Computed values

PET-OMAD-S (machine-learned potential) gives PtSn₂S₂Se₄ (space group P3m1) (remark: doubtful: it includes the strain energy of another functional's geometry) a formation enthalpy of -0.37 eV atom⁻¹.